Simulation summary

Calculations on cubic CrSbSe (space group P2_13) with PET-OMat-S (machine-learned potential) yield a Hill-averaged shear modulus G_H of 39.28 GPa, an E_Hill of 99.28 GPa, an elastic stiffness constant C11 of 136.8 GPa, an elastic stiffness constant C12 of 36.68 GPa, an elastic stiffness constant C44 of 33.36 GPa and a Voigt-Reuss-Hill Poisson ratio ν_VRH of 0.264. Calculations on a (001)-oriented cubic Al2Zr3O surface (space group P4_132) (thickness t = 3.7 Å) with r²SCAN yield an E_surf of 2.00 J/m².